Computed values

With PBEsol, we obtain for Sn3Ge2C3 in R3m a Sn3Ge5–Sn3C5 mixing energy (P-43m endmembers as reference) of 63.01 meV/atom.